Simulation summary

r2SCAN gives a Ga atom (bonded to 5 O; 3.95 Å from the defect) at an O vacancy (charge +2; the missing O was bonded to 3 In and 1 Zn; nearest metals In at 2.2 Å, In at 2.4 Å, Zn at 2.5 Å, In at 2.5 Å and Zn at 3.1 Å) in am-InGaZnO4 (remark: such values missed their lab check; a learned potential made the glass) a ⁷¹Ga C_Q of -15.7 MHz and an EFG asymmetry parameter η of 0.84.
transition-state theory on rev-vdW-DF2//r2SCAN+rVV10 gives tetrakis(ethylmethylamido)hafnium adsorbed on a full inhibitor layer of acetic acid (bound by AcOH + OH* → C2H3O2* + H2O; 3.4 per nm²), less one molecule per cell, on amorphous SiO2 with 4.1×10¹⁴ OH/cm² (surface cell area 1.45 nm², p = 10 Pa) (remark: not checked against measurements; one patch of a glass that a learned potential made; the slab has a lower form; with estimated vibrations) a log10 of the equilibrium fractional coverage of the molecular (non-dissociated) precursor state at 250 °C, ignoring its reactions of -14.1.
r2SCAN gives the Ru_Hf defect in monoclinic HfO2 (charge-state-specific ground-state geometry) (remark: not checked against measurements) a defect relaxation volume for q = 0 of -1.7 Å³.
optB88-vdW//rev-vdW-DF2 predicts that the surface reaction CH3CH2CH3_ads → CH3CH2CH2_ads + H_ads on single-crystal Ru(0001) (remark: not checked against measurements) has a Δ_rE for separately adsorbed species of -0.03 eV.
rev-vdW-DF2 gives solid Al(C5H6ClO2)3 (C5H6ClO2 has SMILES CC(=O)C(Cl)=C(C)[O-]) (molecular crystal, space group C2/c, 2 formula units per primitive cell) a d_avg(Al–O) of 1.892 Å, a nearest H–H distance between neighbouring molecules of 2.14 Å, a shortest intermolecular d(C···H) of 2.76 Å and a nearest C–C distance between neighbouring molecules of 3.42 Å.